MoAlSi (Fdd2); r2SCAN meta-GGA; shear modulus 115 GPa; E 287 GPa
MnNbO6Sr2 (I4/mmm); r2SCAN meta-GGA; mean atomic volume 12.6 A^3/atom